Computed values

Crystal & Symmetry & Case & Theory & DOS within ~0.4 eV of EF [states/eV per atom] \\
\hline
Ti3InAl2 & P4/mmm & - & r²SCAN & 0.767 \\
ZrPt3Se5Te3 & P3m1 & Br_Se (site 5 of 5), 1 in 15 & rVV10 & 0.421 \\
Ru2Ni & Cmcm & - & SG4 & 1.098 \\
La2Ni4AlP3 & P-4m2 & neutral Va_La, 30-atom cell & GGA-PBEsol & 0.609 \\
Ag2Cu & P-3m1 & Pb_Ag (site 2 of 3), 1 in 24 & HSE & 0.240 \\
tetragonal yttrium disilicide & - & As_Si, 1 in 20 & optB88-vdW & 0.436 \\
TaNb2Mo5 & Fmmm & - & HSE & 0.486 \\
LiIn2BiS2 & I-4m2 & - & HSE & 0.074 \\